First-principles data

crystal, space group, system, expt., method, remark, result
Fe, No. 225, -, "Fe (phase not stated): Young's modulus = 205 GPa (polycrystal, average); Fe (α bcc, Im-3m): shear modulus = 82 GPa", DFT-PBEsol, doubtful, average DOS within approximately ±0.2 eV of the Fermi level 1.631 states/eV per atom; ⟨vF⟩ 3.747 10⁵ m/s; Voigt–Reuss–Hill shear modulus 189.4 GPa; Hill-averaged Young's modulus 474.6 GPa; elastic stiffness coefficient c11 471.9 GPa; elastic stiffness coefficient c12 243.6 GPa
TiRhAl2, No. 123, -, -, DFT-PBE, -, average DOS within approximately ±0.2 eV of the Fermi level 0.756 states/eV per atom; ⟨vF⟩ 3.639 10⁵ m/s; polarization-averaged intraband plasma energy 4.646 eV; intraband plasma frequency ωp (E ∥ ab) 5.029 eV; unscreened plasma frequency along c 3.763 eV; mean ρ0 × λ over crystal directions 10.34 10⁻¹⁶ Ω m²
VNbCB, No. 156, keeping the VNbCN lattice, -, DFT-PBEsol, -, average DOS within approximately ±0.2 eV of the Fermi level 0.505 states/eV per atom; ⟨vF⟩ 4.085 10⁵ m/s; polarization-averaged intraband plasma energy 4.992 eV; intraband plasma frequency ωp (E ∥ ab) 5.200 eV; unscreened plasma frequency along c 4.545 eV; mean ρ0 × λ over crystal directions 8.839 10⁻¹⁶ Ω m²
RuMo, No. 166, -, -, DFT-PBEsol, -, average DOS within approximately ±0.2 eV of the Fermi level 0.995 states/eV per atom; ⟨vF⟩ 5.703 10⁵ m/s; polarization-averaged intraband plasma energy 8.741 eV; intraband plasma frequency ωp (E ∥ ab) 9.269 eV; unscreened plasma frequency along c 7.574 eV; mean ρ0 × λ over crystal directions 4.668 10⁻¹⁶ Ω m²
HfVB2, P4/mmm, -, -, DFT-PBEsol, -, average DOS within approximately ±0.2 eV of the Fermi level 0.376 states/eV per atom; ⟨vF⟩ 6.171 10⁵ m/s; Voigt–Reuss–Hill shear modulus 118.6 GPa; Hill-averaged Young's modulus 296.8 GPa; elastic stiffness coefficient c11 346.4 GPa; elastic stiffness coefficient c12 180.8 GPa
Nb2RuCu, No. 139, -, -, DFT-r2SCAN, -, average DOS within approximately ±0.2 eV of the Fermi level 0.720 states/eV per atom; ⟨vF⟩ 4.621 10⁵ m/s; Voigt–Reuss–Hill shear modulus 45.88 GPa; Hill-averaged Young's modulus 128.3 GPa; elastic stiffness coefficient c11 224.5 GPa; elastic stiffness coefficient c12 214.0 GPa
BaFe2P2, No. 139, -, -, DFT-PBEsol, -, average DOS within approximately ±0.2 eV of the Fermi level 0.507 states/eV per atom; Voigt–Reuss–Hill shear modulus 62.58 GPa; Hill-averaged Young's modulus 155.2 GPa; elastic stiffness coefficient c11 207.4 GPa; elastic stiffness coefficient c12 68.66 GPa; elastic stiffness coefficient c13 64.86 GPa
Nb, Im-3m, at 2 GPa, -, DFT-r2SCAN, -, average DOS within approximately ±0.2 eV of the Fermi level 1.463 states/eV per atom; ⟨vF⟩ 5.828 10⁵ m/s